compound	functional	remark	thermochemical threshold at 0 K [eV]
TiCl4⁺ + NH3 + 2e⁻ channel in electron ionization of gas-phase TiCl4(NH3)	PBE0-D3(BJ)//ωB97X-D3(BJ)	not checked against measurements	11.82
electron-induced heterolytic cleavage GeOI → GeO⁺ + I⁻ in the gas phase	B2GP-PLYP-D3(BJ)//ωB97X-D3(BJ)	not checked against measurements	8.27
reaction WH2Cl3(g) + e⁻ → WHCl3(g) + H⁻(g)	PBE0-D3(BJ)//ωB97X-D3(BJ)	not checked against measurements; a structure keeps a stray imaginary mode	1.55
e + Sr(OH) → Sr+ + OH- + e (ion-pair production, gas phase)	ωB97M-V//ωB97X-D3(BJ)	not checked against measurements	7.99
the gas-phase dissociative ionization e⁻ + CFBr2I → CBr2I⁺ + F + 2 e⁻	CCSD(T)//ωB97X-D3(BJ)	-	12.01
gas-phase dissociative electron attachment e⁻ + SnH2(PMe3) → SnH(PMe3) + H⁻	PBE0-D3(BJ)//ωB97X-D3(BJ)	not checked against measurements	2.00
gas-phase dissociative ionization e⁻ + BHMe → BH + CH3⁺ + 2 e⁻	ωB97M-V//ωB97X-D3(BJ)	not checked against measurements	13.30
gas-phase ion-pair formation e⁻ + Ta(NtBu)(NEtMe) → Ta(NtBu)⁻ + NEtMe⁺ (rearranged) + e⁻	ωB97M-V//ωB97X-D3(BJ)	not checked against measurements	8.44
gas-phase ion-pair formation e⁻ + SiHEt2 → SiHEt⁻ + C2H5⁺ + e⁻	B2GP-PLYP-D3(BJ)//ωB97X-D3(BJ)	not checked against measurements	9.91
electron-induced heterolytic cleavage CH2FBr → CH2Br⁺ + F⁻ in the gas phase	r2SCAN-D4//ωB97X-D3(BJ)	not checked against measurements	10.04
the gas-phase dissociative electron attachment e⁻ + GaH(NH2)2 → Ga(NH2)2 + H⁻	B2GP-PLYP-D3(BJ)//ωB97X-D3(BJ)	not checked against measurements	2.98
dissociative electron capture by gaseous TaF2(OH) to form the TaF2⁻ anion and neutral OH	r2SCAN-D4//ωB97X-D3(BJ)	not checked against measurements; a ground state's spin is unsure	4.29